First-principles data

At the r²SCAN level, lithium interstitial at the Si-core Lomer edge dislocation in cubic SiC (carborundum) in F4̄3m, cubic (Burgers vector 1/2⟨110⟩, line along ⟨110⟩, glide plane (001), core structure: 5/7 ring, one defect per 12.3 Å of line) (remark: the crystal between the cell's cores is strongly sheared) shows a distance from Li to its nearest atom (in the bulk, charge +1) of 1.89 Å and a Löwdin charge of Li (in the bulk, charge +1) of 0.78 e.